Calculated properties

antipolar orthorhombic (Pbca) ZrO2 with Y on 6.25% of the cation sites and H on 3.12% of the anion sites (stress-free, one quasi-random Zr30Y2O62H2 cell) was studied in r2SCAN+rVV10, where its effective coordination of Y atoms equals 6.9, its average bond length of Y equals 2.256 Å, its effective coordination of Zr atoms equals 6.8, its average bond length of Zr equals 2.148 Å, its effective coordination of O atoms equals 3.4 and its average bond length of O equals 2.150 Å.
Within r2SCAN+rVV10, tetragonal (P42/nmc) HfO2 with Y on 12.5% of the cation sites and compensating vacancies on 3.12% of the O sites (clamped to the polar phase's (001) plane at +2% biaxial strain, in its own lowest orientation, one quasi-random Hf28Y4O62 cell) (remark: the tetragonal cell is distorted, and is tetragonal only on average) is found to have an effective coordination of Y atoms of 6.7, an average bond length of Y of 2.307 Å, an effective coordination of Hf atoms of 6.4, an average bond length of Hf of 2.131 Å, an effective coordination of O atoms of 3.3 and an average bond length of O of 2.148 Å.
P42/nmc tetragonal HfO2:(Y,H), Y on 3.12% of cation sites, H on 1.56% of anion sites (unstressed, disorder represented by a single Hf31YO63H quasirandom cell) was studied in r2SCAN+rVV10, where its effective coordination of Y atoms equals 7.6, its average bond length of Y equals 2.266 Å, its effective coordination of Hf atoms equals 6.6, its average bond length of Hf equals 2.137 Å, its effective coordination of O atoms equals 3.3 and its average bond length of O equals 2.141 Å.
non-polar orthorhombic (Pbcn) ZrO2 with Y on 6.25% of the cation sites and Cl on 3.12% of the anion sites (stress-free, one quasi-random Zr30Y2O62Cl2 cell) was studied in r2SCAN+rVV10, where its effective coordination of Y atoms equals 5.7, its average bond length of Y equals 2.241 Å, its effective coordination of Zr atoms equals 5.6, its average bond length of Zr equals 2.097 Å, its effective coordination of O atoms equals 2.9 and its average bond length of O equals 2.103 Å.
Within r2SCAN+rVV10, non-polar orthorhombic (Pbcn) HfO2 with Y on 6.25% of the cation sites and compensating vacancies on 1.56% of the O sites (clamped to the polar phase's (001) plane at -2% biaxial strain, in its own lowest orientation, one quasi-random Hf30Y2O63 cell) is found to have an effective coordination of Y atoms of 5.5, an average bond length of Y of 2.221 Å, an effective coordination of Hf atoms of 5.7, an average bond length of Hf of 2.072 Å, an effective coordination of O atoms of 2.9 and an average bond length of O of 2.078 Å.
Within r2SCAN+rVV10, monoclinic (P21/c) ZrO2 with Y on 3.12% of the cation sites and Cl on 1.56% of the anion sites (stress-free, one quasi-random Zr31YO63Cl cell) is found to have an effective coordination of Y atoms of 6.1, an average bond length of Y of 2.258 Å, an effective coordination of Zr atoms of 6.7, an average bond length of Zr of 2.147 Å, an effective coordination of O atoms of 3.4 and an average bond length of O of 2.148 Å.